{"compound": "ordered NaNbSe1.5S0.5", "space_group": "P3m1", "system": "point defect v_Se⁰ (site 3 of 3), supercell size: 32 atoms", "method": "TASK", "calculated largest E_g near the Fermi energy [eV]": 0.602, "calculated ε(lowest unoccupied) − ε(highest occupied) [eV]": 0.602}
{"compound": "alpha-P3N5", "space_group": "C2/c", "system": "point defect C_N (site 2 of 3), on 1 of 20 sublattice sites", "method": "r²SCAN", "calculated largest E_g near the Fermi energy [eV]": 2.457, "calculated ε(lowest unoccupied) − ε(highest occupied) [eV]": 1.337, "observed": "P3N5 (amorphous): optical gap = 5.1 eV (film, approximate value)"}
{"compound": "Cd3Hg2ZnTe6", "space_group": "P1", "system": "Bi substituting for Te (site 6 of 6), 1 in 18", "method": "HSE", "calculated largest E_g near the Fermi energy [eV]": 0.664, "calculated ε(lowest unoccupied) − ε(highest occupied) [eV]": 0.000}
{"compound": "AlPSe3", "space_group": "C2/m", "system": "point defect Se_P⁰, supercell size: 30 atoms", "method": "DD-r2SCANH", "remark": "doubtful", "calculated largest E_g near the Fermi energy [eV]": 1.119, "calculated ε(lowest unoccupied) − ε(highest occupied) [eV]": 1.119}
{"compound": "LaZnSbS", "space_group": "R-3m", "system": "Hf substituting for La, 1 in 8", "method": "HSE", "calculated largest E_g near the Fermi energy [eV]": 0.293, "calculated ε(lowest unoccupied) − ε(highest occupied) [eV]": 0.000}
{"compound": "Al2CO", "space_group": "P-4m2", "system": "neutral O vacancy, 32-atom cell", "method": "HSE", "calculated largest E_g near the Fermi energy [eV]": 1.774, "calculated ε(lowest unoccupied) − ε(highest occupied) [eV]": 1.774}
{"compound": "ordered Sn0.75Ge0.25S0.5Se1.5", "space_group": "P3m1", "system": "point defect v_Se⁰ (site 6 of 6), supercell size: 36 atoms", "method": "TASK", "calculated largest E_g near the Fermi energy [eV]": 0.863, "calculated ε(lowest unoccupied) − ε(highest occupied) [eV]": 0.863}
{"compound": "CsKS", "space_group": "P4/nmm", "method": "HSE", "calculated largest E_g near the Fermi energy [eV]": 3.307, "calculated ε(lowest unoccupied) − ε(highest occupied) [eV]": 3.307}